crystal & space group & case & functional & minimum optical phonon frequency ω_min at the Γ point (imaginary modes negative) [cm-1] \\
\hline
A15 Mo3Sn & Pm-3n & +1.6% biaxial strain in the (110) plane, other dimensions held & PET-MAD-S 1.6 (machine-learned potential) & 96.31 \\
hexagonal CoGeN2 & P63/mmc & - & PET-OMat-S (machine-learned potential) & 72.82 \\
K2TeS3 & Cc & - & PET-OMAD-S (machine-learned potential) & 56.49 \\
monoclinic K2Li2O4Pt & C2/m & +1% strain applied along the [001] axis & r2SCAN & 90.33 \\
PtNi2Al3 & P4/mmm & - & PET-OMat-S (machine-learned potential) & 82.41 \\
orthorhombic LaSi2Y & Amm2 & - & HSE12 & 137.2 \\
WC-type CTa & - & under +2.25% shear between [11-20] and [1-100] & PET-OMat-S (machine-learned potential) & 412.4 \\
InGaAsSb & Pmm2 & -3% uniaxial strain along [100] & PBEsol & 29.36 \\
tetragonal Cu6ScZr & P4/mmm & - & PBEsol & -58.33 \\
tetragonal AuCo2MnN & P4/mmm & - & PET-OMat-S (machine-learned potential) & 132.6 \\
trigonal ordered Mg0.25Cd0.75Se0.75Te0.25 & P3m1 & - & r2SCAN & 25.91 \\
trigonal Ag2Cu3Pt & P-3m1 & - & MACE-MPA-0 (machine-learned potential) & 40.68 \\